Simulation summary

compound & space group & theory & net spin moment [μB/atom] \\
\hline
BiCd₂GeNaSr & #164 & r2SCAN+rVV10 & 0.00 \\
NiO₅Y₂ & #12 & r2SCAN+U & 0.00 \\
HgLiPb₂ & #99 & r2SCAN & 0.00 \\
AlH₆MnO₁₀Zn₂ & #157 & r2SCAN & 0.00 \\